Simulation summary

## NaScTe₂ (P6₃/mmc)
BEEF-vdW results
formation energy: -1.2 eV per atom

## BeZn₃S₂Se₂ (Cmm2)
DFT (PBEsol) results
bulk modulus B: 75 GPa

## BeGePAs (I2₁2₁2₁)
DFT (PBEsol) results
bulk modulus B: 82 GPa

## CdInGaSe₂Te₂ (C2)
r2SCAN meta-GGA results
formation energy: -0.6 eV per atom